Simulation summary

- Cs2Mg2Au2SeS3 (Cm): DFT (LDA) (remark: doubtful: it includes the strain energy of another functional's geometry) E_mix (ref. CsMgAuS2 and CsMgAuSe2, both Cmme) 1.685 meV per atom